{"compound": "amorphous SiO₂ surface at a coverage of 4.1 OH per nm²", "system": "C atom (in C7H9O2Si; bonded to 2 C and Si) of the adsorbed product of the step O-SiPh(OMe)2* + H2O → O-SiPh(OH)(OMe)* + MeOH (earlier: SiPh(OMe)3 binds at O-H and loses OMe as MeOH), adsorbed at a surface density of 0.69 × 10¹⁴ per cm²", "method": "PBEsol ΔSCF on r2SCAN+rVV10 geometries", "remark": "its lab check passed, but had no case like this; one small patch, and a learned potential made the glass; the surface is metastable, as it has a lower form; the product may have lower forms", "C 1s core ionization energy (relative to the vacuum level of the surface with no adsorbate, calibrated using one experimental peak) [eV]": 289.71}
{"compound": "vapor-phase elimination of atomic H from (CF₃)₂CHOH to give CF₃CH(O)CF₃", "system": "parent molecule: hexafluoroisopropanol", "method": "r2SCAN-D4//ωB97X-D3(BJ)", "remark": "not checked against measurements", "BDE at 0 K [eV]": 4.42}
{"compound": "first transition state in the aqueous cleavage of the Ge-O bond of Ge(OH)3-OGeH3 (a cluster model of GeO2) by acid hydrolysis with H3O⁺", "system": "3 further explicit waters, etchant at 1 mol/L, associative path; at this point: Ge-O forms and H transfer", "method": "B3LYP-D4/C-PCM", "distance between the central Ge and the leaving O [angstrom]": 1.854, "magnitude of the imaginary vibrational frequency [1/cm]": 431, "interatomic distance r(Ge-O) for the developing bond [angstrom]": 2.247, "angle θ between the incipient bond and the bond to the leaving group (LG) [°]": 177}
{"compound": "cubic magnesium oxide", "space_group": "Fm-3m, no. 225", "system": "Cr_Mg defect, most stable configuration of each charge state", "method": "HSE06 hybrid DFT", "remark": "the supercell may bias an open shell's anisotropy; not checked against measurements", "minimum eigenvalue of the elastic dipole tensor P(q = +2), electron chemical potential at the VBM (positive for a defect that expands the host) [eV]": 0.6, "middle eigenvalue of the elastic dipole tensor, charge state +2, EF at the valence band maximum (positive for lattice expansion) [eV]": 0.6, "elastic dipole tensor, max. principal value (q = +2, EF at VBM, > 0 for expansion) [eV]": 1.1}
{"compound": "diamond cubic silicon", "space_group": "Fd-3m, no. 227", "system": "N_Si-Oᵢ associate, most stable configuration of each charge state", "method": "HSE06 hybrid DFT", "remark": "it may have changed its form", "(0/-1) transition level above the valence band maximum under -2% biaxial (001) in-plane strain, for the lowest-energy orientation [eV]": 0.670}
{"compound": "splitting of chemisorbed SiClI₂ into adsorbed SiClI and an iodine adatom on Si-terminated TaSi₂(10-12)", "method": "harmonic transition-state theory on RPBE//rev-vdW-DF2", "remark": "the surface itself rearranges", "log10(k_rev/s⁻¹) at 300 °C, per site at unit coverages": 10.2}
{"compound": "Re single atom on freestanding 1H-MoS₂ (monolayer) with a 21.8° tilt grain boundary of 5-7 dislocation cores and S-S bonds", "system": "where the adatom comes to rest", "method": "r2SCAN+rVV10", "remark": "this method missed its lab check", "normal distance to the central plane of the 2D layer [angstrom]": 0.00}
{"compound": "Rh", "space_group": "Fm-3m", "system": "(3 -1 1) surface, unreconstructed, vicinal to (100)", "method": "r2SCAN+rVV10 on rescaled PBEsol geometries", "remark": "not checked against measurements", "vacuum work function [eV]": 4.86}